Computed values

SiO2 on pseudomorphic Si0.75Ge0.25(110) with the in-plane lattice constant of Si, Si dangling bond (backed by three Si, a centre of the Pb family) near the interface, 0.9 Å into the Si0.75Ge0.25 from interface 1, total charge 0, reaction: Si• + H2 → Si-H + H; r2SCAN (remark: one path at one site in one model; the released atom ends up bonded, not free; the same calculation in HSE06 missed its lab check); energy of the transition state relative to the neutral dangling bond alone and H2 in the gas 1.06 eV; reaction energy from separated reactants to separated products 1.23 eV
threefold-coordinated Si atom bonded to two Si and one O, close to the HfO2/Si(001) interface, 0.4 Å into the Si from interface 1, the upper (001) face of Si against HfO2, total charge 0, reaction: Si• + H2 → Si-H + H; HSE06 (remark: one path at one site in one model; the released atom ends up bonded, not free; an end point may not be fully relaxed; more than one step, with one saddle converged; this method missed its lab check); energy of the transition state relative to the neutral dangling bond alone and H2 in the gas 1.00 eV